Computed values

formula & space group & measured & theory & result \\
\hline
triclinic CsNiHfS$_{3}$ & P$\bar{1}$ & - & r2SCAN & largest magnetic moment from the spin density integrated over an atomic sphere 0.82 μ_B \\
SrFe2As2 & I4/mmm & ordered moment 0.94 μB (for Fe) & r2SCAN & largest magnetic moment from the spin density integrated over an atomic sphere 2.86 μ_B \\
triclinic C$_{10}$H$_{28}$Co$_{2}$N$_{2}$O$_{18}$ & P$\bar{1}$ & - & r2SCAN+U+rVV10 & largest magnetic moment from the spin density integrated over an atomic sphere 2.62 μ_B \\
rhombohedral CdMn$_{3}$Br$_{8}$ & R$\bar{3}$m & - & r2SCAN+U+rVV10 & largest magnetic moment from the spin density integrated over an atomic sphere 4.57 μ_B \\
tetragonal Ti$_{2}$TaPd$_{9}$ & P4/mmm & - & r2SCAN & largest magnetic moment from the spin density integrated over an atomic sphere 0.54 μ_B \\
monoclinic MnPdAs & Pm & - & r2SCAN & largest magnetic moment from the spin density integrated over an atomic sphere 3.75 μ_B \\
tetragonal SrMn$_{2}$V$_{2}$O$_{8}$ & I4$_{1}$cd & - & r2SCAN+U & largest magnetic moment from the spin density integrated over an atomic sphere 4.11 μ_B; mean spin splitting ⟨ΔE$_{s}$⟩ of the filled bands (topmost 1 eV) 0.004 eV; mean spin splitting ⟨ΔE$_{s}$⟩ of the empty bands (lowest 1 eV) 0.004 eV; stabilization energy of the best altermagnetic state over the best competing magnetic state 0.9 meV per magnetic atom \\
V2FePd6 & Fmmm & - & r2SCAN & largest magnetic moment from the spin density integrated over an atomic sphere 3.23 μ_B \\
tetragonal Y$_{4}$Rh & I4/m & - & r2SCAN & largest magnetic moment from the spin density integrated over an atomic sphere 0.10 μ_B; stabilization energy of the best altermagnetic state over the best competing magnetic state -10 meV per magnetic atom \\
monoclinic Sc$_{8}$Sn$_{2}$Te & C2/m & - & r2SCAN & largest magnetic moment from the spin density integrated over an atomic sphere 0.19 μ_B \\
Ba3FeUS6 & R-3c & - & r2SCAN+rVV10 & largest magnetic moment from the spin density integrated over an atomic sphere 3.50 μ_B; stabilization energy of the best altermagnetic state over the best competing magnetic state -74 meV per magnetic atom \\
monoclinic MnPd$_{3}$Ga & C2/c & - & r2SCAN & largest magnetic moment from the spin density integrated over an atomic sphere 4.07 μ_B \\
Co3Sb4O6F6 & R3 & - & r2SCAN+U & largest magnetic moment from the spin density integrated over an atomic sphere 2.63 μ_B \\
monoclinic Cs$_{3}$TiTe$_{3}$ & C2/m & - & r2SCAN+rVV10 & largest magnetic moment from the spin density integrated over an atomic sphere 0.45 μ_B \\
tetragonal MgMnGaO$_{4}$ & P4$_{1}$22 & - & r2SCAN+U & largest magnetic moment from the spin density integrated over an atomic sphere 3.37 μ_B; stabilization energy of the best altermagnetic state over the best competing magnetic state -2.0 meV per magnetic atom \\
monoclinic CaMn$_{3}$N$_{3}$ & P2$_{1}$/m & - & r2SCAN & largest magnetic moment from the spin density integrated over an atomic sphere 3.18 μ_B \\
monoclinic PtRuO$_{4}$ & P2$_{1}$/c & - & r2SCAN & largest magnetic moment from the spin density integrated over an atomic sphere 0.90 μ_B; stabilization energy of the best altermagnetic state over the best competing magnetic state -19 meV per magnetic atom \\
monoclinic Ac$_{2}$MnSnS$_{6}$ & P2$_{1}$/c & - & r2SCAN & largest magnetic moment from the spin density integrated over an atomic sphere 4.21 μ_B; mean spin splitting ⟨ΔE$_{s}$⟩ of the filled bands (topmost 1 eV) 0.023 eV; mean spin splitting ⟨ΔE$_{s}$⟩ of the empty bands (lowest 1 eV) 0.027 eV; stabilization energy of the best altermagnetic state over the best competing magnetic state 8.2 meV per magnetic atom \\
FrAgF5 & Immm & - & r2SCAN & largest magnetic moment from the spin density integrated over an atomic sphere 0.11 μ_B \\
orthorhombic Sr$_{3}$LaFe$_{2}$O$_{8}$ & Amm2 & - & r2SCAN+U & largest magnetic moment from the spin density integrated over an atomic sphere 3.79 μ_B \\
orthorhombic NbFeGe & Amm2 & - & r2SCAN & largest magnetic moment from the spin density integrated over an atomic sphere 2.47 μ_B \\
triclinic Na$_{2}$Co(SeO$_{4}$)$_{2}$·2H$_{2}$O & P$\bar{1}$ & - & r2SCAN+U & largest magnetic moment from the spin density integrated over an atomic sphere 2.62 μ_B \\
monoclinic VCrP$_{4}$ & Cm & - & r2SCAN & largest magnetic moment from the spin density integrated over an atomic sphere 0.63 μ_B \\
triclinic SrMo$_{3}$(BO$_{3}$)$_{4}$ & P1 & - & r2SCAN+U & largest magnetic moment from the spin density integrated over an atomic sphere 1.72 μ_B \\